With r2SCAN, we obtain for ScHf2Ni3 (space group P4/mmm) an average Sc Bader charge of 1.50 e, an average Hf Bader charge of 1.44 e and an average Ni Bader charge of -1.46 e.

Calculations on manganese telluride (MnTe) (space group Pnma, orthorhombic) with r²SCAN+rVV10 yield an average Mn Bader charge of 0.93 e and an average Te Bader charge of -0.93 e.